Calculated properties

Q: What does LAK on r²SCAN geometries give for an O atom (bonded to 3 In; 2.95 Å from the defect) at interstitial H (charge -1; as H on metal; nearest metals Zn at 1.7 Å, In at 1.8 Å, In at 2.6 Å, In at 3.3 Å and Ga at 3.7 Å) in amorphous indium gallium zinc oxide with an atomic ratio of In:Ga:Zn = 3:2:1 (remark: such values missed their lab check; a learned potential made the glass; usually not the lowest form at this charge)?
A: The nuclear quadrupole coupling constant C_Q of ¹⁷O is 3.95 MHz.